First-principles data

r²SCAN+rVV10 gives C18H10N2O2S2 (space group Cc) a calculated smallest valence-to-conduction band separation at the same k-point of 1.85 eV.